DFT results

Crystal & Symmetry & measured & Theory & Remark & Result \\
\hline
2H-AuAlO$_{2}$ & - & - & HSE06 & - & calculated E$_{gap}$ 1.78 eV \\
LaCu6Ga4 & P-6m2 & - & r²SCAN & - & K$_{0}$ 110 GPa \\
Na$_{4}$Ce$_{3}$HoS$_{8}$ (sodium cerium holmium sulfide) & R$\bar{3}$m & - & r²SCAN & - & formation energy from the elements -2.10 eV atom⁻¹ \\
Cs3Nb2Br9 & P63/mmc & - & HSE06 & - & maximum absolute local magnetic moment on Nb (atomic-sphere integration) 0.60 Bohr magnetons \\
TlZr$_{2}$TaO$_{8}$ (thallium zirconium tantalum oxide) & Cmmm & - & r²SCAN & - & mean Bader basin volume V$_{Bader}$ of Tl 15.3 Å³; mean Bader basin volume V$_{Bader}$ of Zr 10.3 Å³; mean Bader basin volume V$_{Bader}$ of Ta 9.0 Å³; mean Bader basin volume V$_{Bader}$ of O 13.8 Å³ \\
La$_{2}$Pt$_{4}$GaSi$_{3}$ (lanthanum platinum gallium silicide) & P$\bar{4}$m2 & - & r²SCAN & - & cell volume per atom 18.6 Å³ per atom \\
K2Li(SCN)3 & Pna21 & - & r²SCAN + SOC & - & valence-band spin-splitting energy 0.00 meV; magnitude of the conduction-band spin splitting 3 meV \\
Zn3SbBr3 & Pm & - & r²SCAN+rVV10 shifted to the HSE06 gap & - & refractive index n for 589 nm light polarised at 30° to the c axis 2.36; refractive index at 589 nm in a direction 26° from the a axis 2.39; refractive index n$_{b}$ at 589 nm 2.44 \\
Ba$_{2}$SeICl & P3m1 & - & r²SCAN+rVV10 shifted to the HSE06 gap & - & refractive index for 589 nm light polarised normal to the c axis 2.04; refractive index n$_{c}$ at 589 nm 2.06 \\
Ti$_{3}$Zn intermetallic & I4/mmm & - & r²SCAN & - & interband imaginary permittivity ε″ at 0.5 eV 67; interband imaginary permittivity ε″ at 0.75 eV 50; interband imaginary permittivity ε″ at 1 eV 44; interband imaginary permittivity ε″ at 1.25 eV 35; interband imaginary permittivity ε″ at 1.5 eV 31; interband imaginary permittivity ε″ at 2 eV 26 \\
Y7AgS5 & Cmcm & - & r²SCAN & - & resistivity × MFP, worst axis 32.3 ×10⁻¹⁶ Ω m² \\
Bi$_{3}$AlMo$_{2}$O$_{12}$ (bismuth aluminum molybdenum oxide) & C2/c & - & HSE06 & - & calculated minimum vertical gap between the valence and conduction bands 3.83 eV; calculated band gap including spin-orbit coupling 3.65 eV; calculated minimum direct band gap with spin-orbit coupling 3.69 eV \\
La$_{6}$TeO$_{12}$ & R$\bar{3}$ & - & r²SCAN shifted to the HSE06 gap & - & refractive index for 589 nm light polarised normal to the c axis 2.00; refractive index n$_{c}$ at 589 nm 1.99 \\
Ca2HfNbN4 & P2/m & - & r²SCAN & - & N(E$_{F}$) 0.22 per eV per atom \\
Nb5O12F & Pmma & - & r²SCAN & - & energy separation between the two highest valence bands 0.00 eV \\
Cs$_{2}$Ce$_{4}$Cu$_{4}$S$_{9}$ (cesium cerium copper sulfide) & C2/m & - & r²SCAN & - & cell volume per atom 24.8 Å³ per atom \\
Y$_{6}$WBi$_{2}$ intermetallic & P$\bar{6}$2m & - & r²SCAN+rVV10 & metallic, and in good metals electrons carry most of the heat & bulk-to-shear modulus ratio 1.61; longitudinal wave velocity 3.91 km s⁻¹; transverse elastic wave velocity v$_{t}$ 2.28 km s⁻¹; average sound velocity 2.53 km s⁻¹; Debye temperature T$_{D}$ 246 K; minimal lattice thermal conductivity (k$_{min}$) 0.50 W/(m K) \\
Rb2Y2ZrS6 & C2/m & - & r²SCAN+rVV10 & - & V$_{zz}$(Rb) -5.99 ×10²¹ V/m²; asymmetry parameter of the electric field gradient at Rb 0.12; absolute value of the nuclear quadrupole coupling constant of rubidium 19.3 MHz; maximum rubidium nuclear quadrupole resonance (NQR) frequency 9.69 MHz; V$_{zz}$(Y) 1.96 ×10²¹ V/m²; asymmetry parameter of the electric field gradient at Y 0.13 \\
PbHgBr$_{4}$ (lead mercury bromide) & C2/m & - & r²SCAN+rVV10 & - & calculated minimum direct band gap with spin-orbit coupling 2.38 eV \\
AgNiF5 & C2/c & - & r²SCAN+U & - & θ$_{CW}$ -54 K \\
Hf$_{4}$Rh$_{5}$Pt intermetallic & C2/m & - & r²SCAN & - & Hf 5d electron count per atom (filled states) 2.8; band center ε_5d − E$_{F}$ of occupied Hf states -3.39 eV; Rh 4d electron count per atom (filled states) 8.3; band center ε_4d − E$_{F}$ of occupied Rh states -3.09 eV; Pt 5d electron count per atom (filled states) 8.9; band center ε_5d − E$_{F}$ of occupied Pt states -4.20 eV \\
TaMo2Se6 & C2/m & - & r²SCAN+rVV10 & - & perceptual lightness L* 66; a* value -1; b* coordinate in CIELAB colour space -2; chroma in the CIE L*a*b* colour space 2 \\
antifluorite potassium hexabromorhenate(IV) & - & density = 4.4 g/cm³ (J1_1 type, X-ray density), formation enthalpy = -1036 kJ/mol (single crystal, 298 K) & r²SCAN+rVV10 & - & energy above hull (E$_{hull}$) 0.0 meV atom⁻¹; cohesive energy 3.26 eV atom⁻¹; density ρ 4.52 g/cm3; heat of formation with spin-orbit effects included -1.164 eV atom⁻¹ \\
Na3Mn4Te6 & C2/m & - & r²SCAN+rVV10 & - & magnetization M 0.00 μB per atom \\